Simulation summary

- tetragonal Ti$_{3}$Nb$_{2}$ in I4/mmm: optB86b-vdW crystallographic density D$_{x}$ 6.41 g cm⁻³, energy relative to the most stable decomposition products 75 meV per atom, N(E$_{F}$) 1.69 per eV per atom
- Hf6FeGa2 in P-62m: DFT (PBEsol) crystallographic density D$_{x}$ 12.58 g cm⁻³, energy relative to the most stable decomposition products -7 meV per atom, N(E$_{F}$) 1.08 per eV per atom